DFT results

PBE run on WMoS4, neutral Mo-on-W antisite in a sheet, 36-atom cell finished: E_vac − E_VBM = 5.86 eV
r²SCAN run on TiMoN2O2(001) (C2/m), thickness t = 12.6 Å finished: E_vac − E_VBM = 6.61 eV
HSE06@PBE run on cassiterite (SnO2), (001) slab, thickness t = 4.8 Å finished: E_vac − E_VBM = 7.62 eV [measured: SnO2 (P42/mnm): ionisation energy 7.9 eV]
PBEsol run on Ga2NAs(11-20) (P3m1), thickness t = 7.1 Å finished: E_vac − E_VBM = 4.98 eV
LDA run on beta-Si3N4(0001), thickness t = 4.4 Å finished: E_vac − E_VBM = 6.12 eV
PBE+D3 run on AgCuI2 (P21/m), two-dimensional structure, 1 ML finished: E_vac − E_VBM = 5.00 eV
r²SCAN run on Cu2CdTiS4 (I-42m), (100) surface, 8.2 Å film finished: E_vac − E_VBM = 6.28 eV
PBE+D3 run on InAs, (110)-oriented film, thickness ≈ 9 Å finished: E_vac − E_VBM = 4.90 eV